Relaxed structures from a DFT study of O on N's site next to a vacancy of B in BN (P63/mmc); at the measured lattice

They can include metastable forms, forms that only their symmetry keeps from distorting, and reference structures, such as a clean host or a free molecule. Many lattices were held, and may come from another functional. Learned potentials proposed many of the starting structures, and made any amorphous part.

A supercell with the defect (83 B, 83 N and 1 O atoms, charge -1, net moment 1 μB), relaxed in HSE06:
167
Lattice="-8.764 6.5056 -6.661 -8.764 6.5056 6.661 8.764 6.5056 -6.661" pbc="T T T"
O 0.13 11.492 -11.658
N -1.321 13.793 -11.658
B -2.479 11.575 -8.363
B 0.019 11.575 -8.352
B -1.23 13.739 -8.363
B -6.236 9.405 -8.324
B -3.732 9.406 -8.341
B -1.23 9.406 -8.348
B 1.274 9.405 -8.339
B 3.779 9.403 -8.322
N -4.985 10.127 -8.333
N -2.481 10.127 -8.344
N 0.023 10.127 -8.349
N 2.526 10.127 -8.334
B -4.982 11.574 -8.34
N -6.237 12.295 -8.329
N -3.733 12.296 -8.342
N -1.229 12.295 -8.34
B -6.237 13.741 -8.329
B -3.731 13.74 -8.348
N -4.986 14.464 -8.331
N -2.482 14.464 -8.343
B -4.985 15.909 -8.33
N -6.238 16.632 -8.319
N -6.235 5.045 -4.996
N -3.753 5.058 -4.996
N -1.263 5.067 -4.997
N 1.23 5.077 -4.997
N 3.72 5.088 -4.997
N 6.185 5.103 -4.995
B -7.5 5.744 -4.996
B -5.003 5.779 -4.996
B -2.511 5.787 -4.996
B -0.015 5.796 -4.997
B 2.482 5.806 -4.997
B 4.995 5.82 -4.996
N -7.542 7.191 -4.995
N -5.025 7.224 -4.995
N -2.521 7.233 -4.996
N -0.022 7.243 -4.996
N 2.471 7.255 -4.997
N 4.956 7.272 -4.997
B -8.834 7.905 -4.995
B -6.299 7.928 -4.995
B -3.777 7.951 -4.996
B -1.272 7.961 -4.996
B 1.23 7.972 -4.996
B 3.728 7.983 -4.997
B 6.231 7.966 -4.997
N -8.79 9.393 -4.995
N -6.286 9.382 -4.995
N -3.775 9.395 -4.996
N -1.271 9.406 -4.996
N 1.231 9.42 -4.996
N 3.728 9.435 -4.996
B -10.038 10.129 -4.995
B -7.545 10.108 -4.995
B -5.035 10.107 -4.996
B -2.524 10.122 -4.996
B -0.019 10.135 -4.996
B 2.484 10.149 -4.996
N -10.03 11.587 -4.995
N -7.529 11.564 -4.995
N -5.023 11.555 -4.997
N -2.518 11.567 -4.996
N -0.015 11.58 -4.996
B -8.778 12.3 -4.995
B -6.274 12.277 -4.996
B -3.771 12.281 -4.997
B -1.267 12.295 -4.996
N -8.769 13.749 -4.994
N -6.26 13.722 -4.996
N -3.761 13.727 -4.997
N -1.261 13.74 -4.997
B -7.507 14.448 -4.995
B -5.009 14.446 -4.996
B -10.014 14.504 -4.995
B -2.511 14.456 -4.997
N -7.486 15.885 -4.995
N -4.997 15.891 -4.996
N -9.994 15.951 -4.995
B -8.721 16.635 -4.995
B -6.242 16.613 -4.996
N -3.734 3.621 -1.66
N -1.229 3.621 -1.655
N 1.275 3.621 -1.66
B -6.239 5.067 -1.677
B -3.734 5.066 -1.661
B -1.229 5.065 -1.656
B 1.276 5.067 -1.663
N -7.489 5.79 -1.687
N -4.985 5.79 -1.669
N -2.481 5.789 -1.66
N 0.023 5.789 -1.66
B -7.491 7.236 -1.686
B -4.985 7.236 -1.666
B -2.481 7.235 -1.656
B 0.022 7.235 -1.657
N -8.741 7.958 -1.684
N -6.237 7.958 -1.672
N -3.733 7.958 -1.659
N -1.229 7.958 -1.654
N 1.274 7.958 -1.659
B -11.245 9.401 -1.682
B -8.741 9.402 -1.682
B -6.236 9.404 -1.667
B 1.274 9.405 -1.653
N -12.497 10.126 -1.67
N -9.993 10.126 -1.676
N -7.489 10.126 -1.671
N -4.985 10.127 -1.658
B -15.002 11.573 -1.654
B -12.498 11.572 -1.669
B -9.993 11.571 -1.674
B -7.488 11.572 -1.668
B -4.983 11.573 -1.651
N -13.749 12.295 -1.662
N -11.245 12.295 -1.67
N -8.741 12.295 -1.67
N -6.237 12.295 -1.661
N -1.229 12.295 -1.651
B -13.749 13.742 -1.664
B -11.245 13.741 -1.674
B -8.741 13.741 -1.673
B -6.237 13.741 -1.662
N -15.001 14.464 -1.658
N -12.497 14.464 -1.67
N -9.993 14.464 -1.676
N -7.49 14.464 -1.671
N -4.986 14.464 -1.659
B -2.481 2.895 -1.649
B 0.023 2.896 -1.649
B -3.732 9.406 -1.649
B -1.23 9.406 -1.643
N -2.481 10.127 -1.645
N 0.023 10.127 -1.643
B -2.479 11.575 -1.628
B 0.019 11.575 -1.639
N -3.733 12.296 -1.648
B -3.732 13.74 -1.643
B -1.23 13.739 -1.628
N -2.482 14.464 -1.648
N -2.537 2.932 1.665
B -3.776 3.649 1.665
N -6.275 5.09 1.665
N -3.771 5.1 1.665
B -7.527 5.804 1.665
B -5.02 5.818 1.665
B -2.512 5.818 1.665
N -7.523 7.248 1.665
N -5.015 7.263 1.665
N -2.504 7.268 1.665
B -8.775 7.963 1.665
B -6.269 7.978 1.665
B -3.758 7.998 1.665
N -11.27 9.397 1.664
N -8.774 9.408 1.664
N -6.271 9.42 1.664
N -3.757 9.436 1.665
B -12.518 10.117 1.665
B -10.023 10.126 1.664
B -7.522 10.137 1.664
B -5.012 10.153 1.665
B -2.49 10.214 1.665
N -7.489 5.79 5.018
B -7.491 7.236 5.016
N -8.741 7.958 5.014
